| Crystal | Symmetry | System | Theory | Remark | Substitution energy E_sub [eV] |
|---|---|---|---|---|---|
| MnFeBr4 | R-3m | Te substituting for Br (next to 3 Mn), 1 in 16 | PET-OMat-S (machine-learned potential) | doubtful: it includes the strain energy of another functional's geometry | 1.77 |